{"formula": "the second intermediate in the aqueous cleavage of the Si-Si bond of Si(OH)2-Si on an edge of a ten-atom cage cut from silicon and capped with H, as on a (100) face (a cluster model of silicon) by F⁻ with NH4⁺", "case": "3 further explicit waters, etchant at 1 mol/L, its parts already together, associative path; at this point: with the bond broken and a new group on the center", "xc": "ωB97M-V/SMD//B3LYP-D4", "intrinsic atomic orbital partial charge on the central silicon atom [e]": 1.58, "leaving Si atom charge (IAO) [e]": -0.41, "WBI(Si–F, new bond)": 0.61}